Formula & Case & Functional & Remark & Result \\
\hline
Pca2_1 ZrO$_2$ (101) slab in vacuum (8 cation layers) & 1 by 2 cell, polar axis c, positive face gains 3 F⁻ and negative face has as many O swapped out for F per 74 Å² cell & r2SCAN+rVV10 & not checked against measurements & percent change in the distance between cation planes 1 and 2 with respect to the bulk (counting from the positively polarized surface) -9.9 %; percent change in the distance between cation planes 2 and 3 with respect to the bulk (counting from the positively polarized surface) 2.8 %; percent change in the distance between cation planes 4 and 5 with respect to the bulk (counting from the positively polarized surface) 1.2 %; percent change in the distance between cation planes 5 and 6 with respect to the bulk (counting from the positively polarized surface) -3.1 %; percent change in the distance between cation planes 6 and 7 with respect to the bulk (counting from the positively polarized surface) 3.8 % \\
substrate-free Hf$_{0.5}$Zr$_{0.5}$O$_2$ film 8 cation layers thick, cut parallel to the (110) plane of the monoclinic P21/c crystal & 1 HF adsorbed on each side of the slab per 38 Å² cell, alternating Hf and Zr cation planes & r2SCAN+rVV10 & not checked against measurements; sensitive to the arrangement of H & percentage change from bulk in the separation of cation layers 1 and 2 (labelled from the surface whose vacuum level is higher) -8.0 %; percentage change from bulk in the separation of cation layers 2 and 3 (labelled from the surface whose vacuum level is higher) 3.5 %; percentage change from bulk in the separation of cation layers 3 and 4 (labelled from the surface whose vacuum level is higher) -2.1 %; percentage change from bulk in the separation of cation layers 4 and 5 (labelled from the surface whose vacuum level is higher) 1.4 %; percentage change from bulk in the separation of cation layers 5 and 6 (labelled from the surface whose vacuum level is higher) -2.1 %; percentage change from bulk in the separation of cation layers 6 and 7 (labelled from the surface whose vacuum level is higher) 3.3 % \\